Computed values

Compound; Symmetry; System; Method; Remark; Formation energy E_f [eV]
orthorhombic Cu₃GaSr₄; Pmm2; neutral V(Sr) (next to 6 Cu, 1 Ga and 6 Sr), 32-atom cell, chemical potentials of the pure elements; DFT (PBEsol); -; 1.81
monoclinic Al₄As₃N; C2; neutral V(Al) (next to 4 As), 48-atom cell, chemical potentials of the pure elements; DFT (LDA); doubtful: it includes the strain energy of another functional's geometry; 2.56
trigonal AgAuF₆; P312; neutral Cuᵢ, 24-atom cell, chemical potentials of the pure elements; DFT (r2SCAN); -; -2.36
Hf2Zr2NbS10; P-3m1; neutral S-on-Hf antisite, 45-atom cell, from the pure elements; HSE06+D3(BJ); doubtful: it includes the strain energy of another functional's geometry; 7.11
triclinic AlCl₅Y₄; P1̄; neutral Alᵢ, 30-atom cell, chemical potentials of the pure elements; DFT (PBEsol); -; 1.10
orthorhombic Al₆CuTi; Cmmm; neutral Cᵢ, 32-atom cell, chemical potentials of the pure elements; DFT (PBEsol); -; 1.82
Cd7HgS7Se; R3m; neutral S vacancy (site 3 of 7), 48-atom cell, from the pure elements; DFT (PBEsol); -; 2.68
orthorhombic Ga₆InP₇; Imm2; neutral V(P) (site 4 of 4), 28-atom cell, chemical potentials of the pure elements; r²SCAN+D3(BJ)-ATM; -; 3.05
rhombohedral SbTe₂Ti₂; R3̄m; neutral Teᵢ, 35-atom cell, chemical potentials of the pure elements; rVV10; -; 1.77
tetragonal Ba₂Ga₇In; P4̄m2; neutral V(Ga) (site 4 of 5), 30-atom cell, chemical potentials of the pure elements; DFT (PBEsol); doubtful; 1.38
orthorhombic nickel cyanamide; Cmcm; neutral C(N), 32-atom cell, chemical potentials of the pure elements; hybrid DFT (HSE06); doubtful: it includes the strain energy of another functional's geometry; 3.31
rhombohedral CS₄Se₃Y₈; R3̄m; neutral V(S) (site 2 of 2), 32-atom cell, chemical potentials of the pure elements; DFT (LDA); doubtful: it includes the strain energy of another functional's geometry; 5.11